crystal	symmetry	theory	remark	ΔE_mix vs. Fm-3m Ca and Fm-3m Pb [meV per atom]
CaPb3	Pm-3m	GGA-PBE	doubtful: the cell and its end members may not have kept one structure	-327.2